Q: What does DFT (r2SCAN) give for AsSF (No. 11)?
A: The r2SCAN gap without the coupling is 2.84 eV.

Q: What does DFT (r2SCAN) give for Fr3K(SeO3)2 (No. 164)?
A: The r2SCAN gap without the coupling is 4.53 eV.

Task: estimate the DFT (r2SCAN) result for C12H10N2S2 (No. 4).
Answer: r2SCAN gap without the coupling 2.52 eV

Task: estimate the DFT (r2SCAN) result for AgInGeSe4 (No. 82).
Answer: r2SCAN gap without the coupling 1.48 eV
In the lab, AgInGeSe4 (tetragonal) shows a band gap of 1.58 eV.

Q: What does DFT (r2SCAN) give for YSc3Te6 (No. 11)?
A: The r2SCAN gap without the coupling is 0.33 eV.

Task: estimate the DFT (r2SCAN) result for RbAsIF3 (No. 2).
Answer: r2SCAN gap without the coupling 3.81 eV

Task: estimate the DFT (r2SCAN) result for LiLa2AgO2Se2 (P-4m2).
Answer: r2SCAN gap without the coupling 2.50 eV

Q: What does DFT (r2SCAN) give for Tl2CaF4 (No. 139)?
A: The r2SCAN gap without the coupling is 4.30 eV.